Simulation summary

According to HSE06@PBE, Li<sub>2</sub>NbBiO<sub>6</sub> (space group R-3) ((0001) biaxial strain, ε = +0.75%) has a theoretical smallest valence-to-conduction band gap at the same k-point of 2.911 eV.